- bare Ru(0001), reaction Ru(EtCp)2 → C14H17Ru* + H* (by C-H scission; Ru(EtCp)2 = bis(ethylcyclopentadienyl)ruthenium) at a full inhibitor layer of trichloro(propyl)silane (bound by Si(nPr)Cl3 → SiC3H7Cl* + 2 Cl*; 1.3 per nm²), less one molecule per cell,, 1.57 nm² cell: r2SCAN+rVV10 C–H distance of the forming or breaking bond in the activated complex 1.55 Å, H–Ru distance of the forming or breaking bond in the activated complex 1.76 Å, C–Ru distance of the forming or breaking bond in the activated complex 2.08 Å
- clean platinum (111) surface, reaction Hf(NMe2)4 → C8H23HfN4* + H* (by C-H scission; Hf(NMe2)4 = tetrakis(dimethylamido)hafnium) at a full inhibitor layer of bis(dimethylamino)dimethylsilane (bound by SiMe2(NMe2)2 → SiC6H17N2* + ½ H2; 1.2 per nm²), 1.67 nm² cell: r2SCAN+rVV10 (remark: an unconfirmed saddle; other bonds change too) C–H distance of the forming or breaking bond in the activated complex 1.54 Å, H–Pt distance of the forming or breaking bond in the activated complex 1.64 Å, C–Pt distance of the forming or breaking bond in the activated complex 2.91 Å
- bare W(110), reaction Mo(cht)(CO)3 → C10H7MoO3* + H* (by C-H scission; Mo(cht)(CO)3 = tricarbonyl(cycloheptatriene)molybdenum) at a full inhibitor layer of aniline (bound by aniline → C6H6N* + ½ H2; 2.0 per nm²), 1.48 nm² cell: r2SCAN+rVV10 C–H distance of the forming or breaking bond in the activated complex 1.49 Å, H–W distance of the forming or breaking bond in the activated complex 1.84 Å, C–W distance of the forming or breaking bond in the activated complex 2.50 Å
- clean molybdenum (110) surface, reaction Ru(tmm)(CO)3 → C7H5O3Ru* + H* (by C-H scission; Ru(tmm)(CO)3 = tricarbonyl(trimethylenemethane)ruthenium) at a full inhibitor layer of butanethiol (bound by BuSH → C4H9S* + ½ H2; 5.9 per nm²), less one molecule per cell,, 1.54 nm² cell: r2SCAN+rVV10 (remark: an unconfirmed saddle) C–H distance of the forming or breaking bond in the activated complex 1.55 Å, H–Mo distance of the forming or breaking bond in the activated complex 1.81 Å, C–Mo distance of the forming or breaking bond in the activated complex 2.16 Å
- clean cobalt (0001) surface, reaction Hf(NMe2)4 → C8H23HfN4* + H* (by C-H scission; Hf(NMe2)4 = tetrakis(dimethylamido)hafnium) at a full inhibitor layer of acetylacetone (enol) (bound by Hacac → C5H7O2* + ½ H2; 2.7 per nm²), less one molecule per cell,, 1.47 nm² cell: r2SCAN+rVV10 C–H distance of the forming or breaking bond in the activated complex 1.68 Å, H–Co distance of the forming or breaking bond in the activated complex 1.61 Å, C–Co distance of the forming or breaking bond in the activated complex 2.31 Å
- clean C54-TiSi2(001), reaction Hf(NMe2)4 → C8H23HfN4* + H* (by C-H scission; Hf(NMe2)4 = tetrakis(dimethylamido)hafnium) at a full inhibitor layer of butanal (bound by butanal → C4H7O* + H*; 3.8 per nm²), 1.57 nm² cell: r2SCAN+rVV10 (remark: an unconfirmed saddle; the inhibitors move aside, over an unknown barrier; the slab has a lower form) C–H distance of the forming or breaking bond in the activated complex 1.96 Å, H–Ti distance of the forming or breaking bond in the activated complex 1.90 Å, C–Si distance of the forming or breaking bond in the activated complex 3.17 Å
- bare TiN(100), reaction Mo(C6H6)2 → C12H11Mo* + H* (by C-H scission, on the surface's metal atoms) at a full inhibitor layer of aniline (bound by aniline → C6H6N* + ½ H2; 4.5 per nm²), less one molecule per cell,, 1.78 nm² cell: r2SCAN+rVV10 (remark: other bonds change too) C–H distance of the forming or breaking bond in the activated complex 1.51 Å, H–Ti distance of the forming or breaking bond in the activated complex 2.58 Å, C–Ti distance of the forming or breaking bond in the activated complex 2.36 Å
- bare Cu(111), reaction HfCp(NMe2)3 → C11H22HfN3* + H* (by C-H scission; HfCp(NMe2)3 = (cyclopentadienyl)tris(dimethylamido)hafnium) at a full inhibitor layer of ethanethiol (bound by EtSH → C2H5S* + ½ H2; 6.1 per nm²), less one molecule per cell,, 1.48 nm² cell: r2SCAN+rVV10 (remark: the inhibitors move aside, over an unknown barrier) C–H distance of the forming or breaking bond in the activated complex 1.93 Å, H–Cu distance of the forming or breaking bond in the activated complex 1.91 Å, C–Cu distance of the forming or breaking bond in the activated complex 3.31 Å